Computed values

compound, theory, remark, harmonic lattice specific heat C_V at 100 K [kJ/(kg K)], harmonic lattice specific heat C_V at 150 K [kJ/(kg K)], harmonic lattice specific heat C_V at 200 K [kJ/(kg K)], harmonic lattice specific heat C_V at 250 K [kJ/(kg K)], harmonic lattice specific heat C_V at 300 K [kJ/(kg K)], harmonic lattice specific heat C_V at 400 K [kJ/(kg K)]
amorphous C46Si35B11N8 at 2.866 g/cm³, r2SCAN+rVV10, a learned potential made the glass, 0.148, 0.314, 0.480, 0.630, 0.757, 0.949